r²SCAN on HSE06 geometries predicts that S on N's site next to a vacancy of Ga in wurtzite GaN (P63mc) (charge -1, spin 1/2, about C1 symmetry, nucleus: Ga with 3 N at 1.92 to 1.94 Å and 1 S at 2.27 Å, 5.27 Å from the atom with the most spin) has a nuclear quadrupole coupling constant (NQCC) of gallium-69 of 22.8 MHz and a spin-up minus spin-down electron count in the atom's Voronoi cell of 0.007 electrons.